DFT results

Q: What does GGA-PBEsol give for USbBi (P4/nmm) (+1.2% biaxial strain in the (100) plane)?
A: The net magnetization is 0.65 μB per atom.